| crystal | symmetry | case | theory | remark | result |
|---|---|---|---|---|---|
| baddeleyite (ZrO2) | - | substitutional vanadium on the zirconium site, charge 0, spin 1/2, about C1 symmetry, nucleus: O with 3 Zr at 2.14 to 2.34 Å and 1 V at 2.23 Å, 2.23 Å from the atom with the most spin | hybrid DFT (HSE06) | - | isotropic hyperfine interaction with the oxygen-17 nucleus 2.72 MHz; ¹⁷O anisotropic HFCC A_aniso (A∥ = A_iso + 2A_aniso) -1.87 MHz; ¹⁷O quadrupole coupling constant -1.62 MHz; nuclear quadrupole coupling asymmetry η 0.31; site spin magnetisation (Voronoi-cell integration) 0.004 electrons; l = 1 component of the spin population in the atom's PAW sphere -0.003 electrons |
| monoclinic HfO2 | - | Si_{Hf}-Ti_{Hf} associate, charge +1, spin 1/2, about C1 symmetry, nucleus: O with 1 Si at 1.77 Å and 2 Hf at 2.35 to 2.50 Å, with the most spin | DD-PBE0 on HSE06 geometries | a lower, rearranged state exists | isotropic hyperfine interaction with the oxygen-17 nucleus -58.1 MHz; ¹⁷O anisotropic HFCC A_aniso (A∥ = A_iso + 2A_aniso) -77.6 MHz; ¹⁷O quadrupole coupling constant 7.63 MHz; site spin magnetisation (Voronoi-cell integration) 0.478 electrons |
| ordered Hf0.5Zr0.5O2 | Pc | N_{O}-Ti_{Hf} associate, polar orthorhombic phase, Hf and Zr in alternate (001) planes, charge 0, spin 1/2, on the O site with 2 Hf and 1 Zr at a mean 2.11 Å, about C1 symmetry, nucleus: O with 2 Zr at 2.03 to 2.15 Å and 1 Hf at 2.14 Å, 2.88 Å from the atom with the most spin | PBEsol on HSE06 geometries | this charge is never the stable one | isotropic hyperfine interaction with the oxygen-17 nucleus -5.97 MHz; ¹⁷O anisotropic HFCC A_aniso (A∥ = A_iso + 2A_aniso) -3.53 MHz; ¹⁷O quadrupole coupling constant 1.65 MHz; site spin magnetisation (Voronoi-cell integration) 0.021 electrons |
| alpha-Al2O3 | R-3c | Ge on Al's site next to Zr on Al's site, charge -1, spin 1/2, about C3 symmetry, nucleus: O with 4 Al at 1.86 to 1.98 Å, 3.03 Å from the atom with the most spin, mean of 3 alike | hybrid DFT (HSE06) | - | isotropic hyperfine interaction with the oxygen-17 nucleus -18.4 MHz; ¹⁷O anisotropic HFCC A_aniso (A∥ = A_iso + 2A_aniso) -2.25 MHz; ¹⁷O quadrupole coupling constant 2.25 MHz; nuclear quadrupole coupling asymmetry η 0.42; site spin magnetisation (Voronoi-cell integration) 0.027 electrons; spin-up minus spin-down s occupation in the atom's PAW sphere 0.002 electrons |